hexagonal Ag3 Cu1 (No. 187); PET-OMAD-S (machine-learned potential) (remark: without LO-TO splitting); highest optical phonon frequency at Γ 208 cm⁻¹
Zr2Sn2S7Se (Pm); PET-MAD-S 1.6+D3(BJ) (machine-learned potential) (remark: without LO-TO splitting); highest optical phonon frequency at Γ 340 cm⁻¹
tetragonal Cu1 Ir1 (No. 129); DFT-PBEsol (remark: without LO-TO splitting); highest optical phonon frequency at Γ 246 cm⁻¹
monoclinic Ag8 Ga1 Zn2 (No. 12); DFT-PBEsol (remark: without LO-TO splitting); highest optical phonon frequency at Γ 171 cm⁻¹
Hf2In4Ga (P4/mbm); PET-OMAD-S (machine-learned potential) (remark: without LO-TO splitting); highest optical phonon frequency at Γ 195 cm⁻¹
Ba4PI5 (C2/m); DFT-PBEsol (remark: without LO-TO splitting); highest optical phonon frequency at Γ 191 cm⁻¹
Sr2CaIn2As4 (C2/m); DFT-PBEsol (remark: without LO-TO splitting); highest optical phonon frequency at Γ 221 cm⁻¹
CoPtNi2Al2 (P4mm); DFT-PBEsol (remark: without LO-TO splitting); highest optical phonon frequency at Γ 338 cm⁻¹
Au2In3 (P63/mmc); DFT-PBEsol (remark: without LO-TO splitting); highest optical phonon frequency at Γ 143 cm⁻¹
tetragonal Ge2 Pd1 Zr2 (No. 127); DFT-PBEsol (remark: without LO-TO splitting); highest optical phonon frequency at Γ 278 cm⁻¹
tetragonal Mg2 Si1 Sn1 Sr1 (No. 107); DFT-PBEsol (remark: without LO-TO splitting); highest optical phonon frequency at Γ 310 cm⁻¹
orthorhombic ordered Cd₀.₈Zn₀.₂Se₀.₄Te₀.₆ (No. 44); DFT-PBEsol (remark: without LO-TO splitting); highest optical phonon frequency at Γ 187 cm⁻¹